Simulation summary

We ran rev-vdW-DF2 on HCOO_ads on tungsten (110) and found that its smallest bond length between O of the adsorbate and W of the surface is 2.06 Å, its smallest bond length between C of the adsorbate and W of the surface is 2.23 Å, its d(O–C) in the adsorbate is 1.45 Å and its d(C–H) in the adsorbate is 1.10 Å.